DFT results

HCO adsorbed on Mo(110) precovered with 1.7 PhEt per nm², 1.75 nm² cell, PhEt: ethylbenzene / r2SCAN+rVV10//rev-vdW-DF2 (remark: the same calculation in rev-vdW-DF2 missed its lab check on clean surfaces; the search may have missed a lower arrangement of the layer) / E$_{form}$ (ref. CH$_4$(g), H$_2$O(g), H$_2$(g)) 0.21 eV
Ru(CH2)Cp(CO)2 adsorbed on Ru(0001) / rev-vdW-DF2 (remark: this method missed its lab check; some starts fell apart, so it may be short-lived) / E$_f$ (vs. Ru(s), CH$_4$(g), H$_2$O(g), H$_2$(g)) 7.62 eV
substitutional fluorine impurity (F_O) in amorphous InGaZnO$_4$, O site with bonds to Ga (1.85, 1.86 Å) and Zn (2.11 Å) before defect formation, ε$_F$ at the CBM, μ = ½E(F$_2$) and ½E(O$_2$) / r2SCAN (remark: a learned potential made the glass; not checked against measurements; one site in one model) / ΔE$_f$ (charge +1) -1.23 eV
CHC on the (211) surface of rhodium / rev-vdW-DF2 (remark: this method missed its lab check) / E$_{form}$ using CH$_4$ gas and H$_2$ gas as references 1.49 eV